Simulation summary

GFN1-xTB (tight binding) gives ordered Al0.25In0.5Ga0.25N (space group Cm) a volume per atom of 14.8 Å³/atom. rVV10 predicts that a sheet of ordered SnSe1.25S0.75 (space group Cm) (number of layers: 1) has a computed direct band gap of 0.830 eV. PBE gives a sheet of Sc2Se2Te (remark: doubtful) an EA of 4.91 eV. vdW-DF predicts that RuNiGeSi (space group P21) (remark: doubtful: it includes the strain energy of another functional's geometry) has a heat of formation of -0.18 eV atom⁻¹.